Q: What does r²SCAN-D4/SMD//B3LYP-D4 give for Si-O bond breaking by NH2O⁻(aq) in SiO2 modeled as a Si(OH)F2-OSiH3 cluster (associative attack at 1 molar etchant, with 3 more water molecules included explicitly) (remark: this method missed its lab check)?
A: The ΔG of the product complex vs. separated reactants (25 °C) is -37.4 kJ mol⁻¹.

Task: estimate the r²SCAN-D4/SMD//B3LYP-D4 result for the aqueous cleavage of the Si-O bond of Si(OSiH3)2(OH)-OSiH3 (a cluster model of SiO2) by HF with HCl (3 further explicit waters, etchant at 1 mol/L, its parts already together, associative path) (remark: this method missed its lab check).
Answer: ΔG of the product complex vs. separated reactants (25 °C) 10.5 kJ mol⁻¹

Task: estimate the LC-ωPBE-D3(BJ)/SMD//B3LYP-D4 result for the aqueous cleavage of the Si-N bond of SiF3-N(SiH3)2 (a cluster model of silicon nitride) by H3PO4 (3 further explicit waters, etchant at 1 mol/L, associative path) (remark: this method missed its lab check).
Answer: ΔG of the product complex vs. separated reactants (25 °C) -15.4 kJ mol⁻¹

Task: estimate the DLPNO-CCSD(T)/CBS//B3LYP-D4 plus ωB97M-V/SMD solvation result for Si–Si bond scission by HF2⁻ in water for the silicon model cluster Si(SiH3)F2–SiH3 (associative attack at 1 molar etchant, with 3 more water molecules included explicitly) (remark: this method missed its lab check).
Answer: ΔG of the product complex vs. separated reactants (25 °C) -140.3 kJ mol⁻¹

Task: estimate the r²SCAN-D4/SMD//B3LYP-D4 result for the aqueous cleavage of the Ga-As bond of Ga(OH)2(H2O)-AsH2 (a cluster model of GaAs) by H3PO4 (4 further explicit waters, etchant at 1 mol/L, a path on which the metal first binds the new group) (remark: this method missed its lab check; includes the metal's uptake of water; the metal may hold too few waters).
Answer: ΔG of the product complex vs. separated reactants (25 °C) -22.1 kJ mol⁻¹

Task: estimate the ωB97M-V/SMD//B3LYP-D4 result for Al–O bond cleavage by NH3 in the aluminum silicate cluster model Al(OH)2(H2O)-OSi(OH)3 in aqueous solution (3 additional explicit H₂O, etchant at 1 mol L⁻¹, path starting with binding of the new group at the metal center) (remark: this method missed its lab check; includes the metal's uptake of water; the metal may hold too few waters; forms with a further bridge, which can be much lower, were left out).
Answer: ΔG of the product complex vs. separated reactants (25 °C) 5.0 kJ mol⁻¹

Q: What does PBE0-D3(BJ)/SMD//B3LYP-D4 give for the aqueous cleavage of the In-O bond of [In(OH)3-OSi(OH)3]⁻ (a cluster model of a silicate of In) by HF with H3O⁺ (3 additional explicit water molecules, 1 M preassociated etchant, incoming ligand binds to the metal first) (remark: this method missed its lab check; includes the metal's uptake of water; the metal may hold too few waters; forms with a further bridge, which can be much lower, were left out)?
A: The ΔG of the product complex vs. separated reactants (25 °C) is -81.0 kJ mol⁻¹.

Q: What does LC-ωPBE-D3(BJ)/SMD//B3LYP-D4 give for Al-O bond breaking by HF2⁻(aq) in Al2O3 modeled as an AlF2(H2O)-OAl(OH)2(H2O) cluster (3 additional explicit H₂O, etchant at 1 mol L⁻¹, path starting with binding of the new group at the metal center) (remark: this method missed its lab check; includes the metal's uptake of water; the metal may hold too few waters; forms with a further bridge, which can be much lower, were left out)?
A: The ΔG of the product complex vs. separated reactants (25 °C) is -41.8 kJ mol⁻¹.

Q: What does r²SCAN-D4/SMD//B3LYP-D4 give for the aqueous-phase attack of the OH⁻ ion that cleaves the Si–N bond of Si(NH2)2(OH)-NH2 (a cluster representing silicon nitride) (associative attack at 1 molar etchant, with 3 more water molecules included explicitly) (remark: this method missed its lab check)?
A: The ΔG of the product complex vs. separated reactants (25 °C) is -51.1 kJ mol⁻¹.

Task: estimate the PBE0-D3(BJ)/SMD//B3LYP-D4 result for the cleavage of the Y–O bond by H3PO4 in water for the YCl2(H2O)-OY(OH)2(H2O) cluster model of Y2O3 (3 additional explicit H₂O, etchant at 1 mol L⁻¹, path starting with binding of the new group at the metal center) (remark: this method missed its lab check; includes the metal's uptake of water; the metal may hold too few waters; forms with a further bridge, which can be much lower, were left out).
Answer: ΔG of the product complex vs. separated reactants (25 °C) -132.5 kJ mol⁻¹

Task: estimate the ωB97M-V/SMD//B3LYP-D4 result for the aqueous cleavage of the Si-O bond of Si(OSiH3)2(OCH3)-OSiH3 (a cluster model of SiO2) by HF with H3O⁺ (3 further explicit waters, etchant at 1 mol/L, its parts already together, associative path) (remark: this method missed its lab check).
Answer: ΔG of the product complex vs. separated reactants (25 °C) 20.8 kJ mol⁻¹

Q: What does ωB97M-V/C-PCM//B3LYP-D4 give for the aqueous cleavage of the B-N bond of B(OH)2-NHB(NH2)2 (a cluster model of boron nitride) by HF2⁻ (associative attack at 1 molar etchant, with 3 more water molecules included explicitly) (remark: this method missed its lab check)?
A: The ΔG of the product complex vs. separated reactants (25 °C) is -8.9 kJ mol⁻¹.

Q: What does LC-ωPBE-D3(BJ)/SMD//B3LYP-D4 give for hydrolysis of the Si–O bond in Si(OH)3-OAl(OH)2(H2O) (aluminum silicate cluster model) by water in aqueous solution (neat H₂O, associative path, 3 added explicit H₂O) (remark: this method missed its lab check; includes the metal's uptake of water; the metal may hold too few waters; forms with a further bridge, which can be much lower, were left out)?
A: The ΔG of the product complex vs. separated reactants (25 °C) is 10.9 kJ mol⁻¹.

Task: estimate the LC-ωPBE-D3(BJ)/SMD//B3LYP-D4 result for the aqueous cleavage of the Si-O bond of Si(OH)2-O in the ring Si(OH)2O(Si(OH)2O)2 (a cluster model of strained SiO2) by acid hydrolysis with H3O⁺ (associative attack at 1 molar etchant, with 3 more water molecules included explicitly) (remark: this method missed its lab check; probably too high, as the hydronium must stay beside the bond).
Answer: ΔG of the product complex vs. separated reactants (25 °C) 40.8 kJ mol⁻¹

Q: What does PBE0-D3(BJ)/SMD//B3LYP-D4 give for the aqueous cleavage of the Si-F bond of Si(OSiH3)(OH)2-F (a cluster model of fluorinated SiO2) by acid hydrolysis with H3O⁺ (3 further explicit waters, etchant at 1 mol/L, associative path) (remark: this method missed its lab check; probably too high, as the hydronium must stay beside the bond)?
A: The ΔG of the product complex vs. separated reactants (25 °C) is 54.8 kJ mol⁻¹.

Task: estimate the ωB97M-V/C-PCM//B3LYP-D4 result for the aqueous cleavage of the Si-O bond of Si(C2H5)(OH)2-OSiH3 (a cluster model of a low-k film or a silane's monolayer) by HF with H3O⁺ (reactants plus 3 explicit H2O, preformed etchant complex conc. 1 M, associative mechanism) (remark: this method missed its lab check).
Answer: ΔG of the product complex vs. separated reactants (25 °C) 16.7 kJ mol⁻¹